Computed values

| Compound | Symmetry | Method | Remark | E − E(R3m, form 1) [meV per atom] |
|---|---|---|---|---|
| zincblende zinc sulphide | - | r2SCAN meta-GGA | doubtful: it includes the strain energy of another functional's geometry | -0.72 |
| zinc-blende CdS | F-43m | PBE+D3 | doubtful: it includes the strain energy of another functional's geometry | 0.28 |